Simulation summary

We ran DFT-HSE06 on YScAlN3 [P3m1] (under uniaxial strain of +0.8% in the [1-100] direction) and found that its calculated smallest direct gap is 2.642 eV.
When Ga2MoWO8F2 [P-4m2] is calculated with DSH, the calculated band gap is 6.69 eV.
We ran PBEsol+SOC on Y2Co3RuP4 [C222] and found that its net magnetic moment is 0.14 μB/atom.
When Cd2Zn3S2Se3 [R3m] is calculated with AM05, the calculated smallest direct gap is 0.733 eV.